DFT results

RuCl2(CO)3 on CO/Ru(0001) at a precoverage of 7.9 CO/nm², lateral cell area: 1.02 nm² / rev-vdW-DF2 (remark: this method missed its lab check on clean surfaces) / Ead (negative = bound) -2.67 eV
CH3 adsorbed on Ir(111) precovered with 1.9 (Cp) per nm², 1.61 nm² cell / RPBE//rev-vdW-DF2 (remark: the same calculation in rev-vdW-DF2 missed its lab check on clean surfaces; the layer has a lower arrangement that the search missed) / Ead (negative = bound) -1.46 eV
HCOOH on CH2CHCHCH2/Mo(110) at a precoverage of 1.8 CH2CHCHCH2/nm², lateral cell area: 1.12 nm² / rev-vdW-DF2 (remark: this method missed its lab check on clean surfaces; the layer has a lower arrangement that the search missed) / Ead (negative = bound) -1.63 eV / ΔE_ads relative to the clean surface (positive = weaker adsorption) 0.06 eV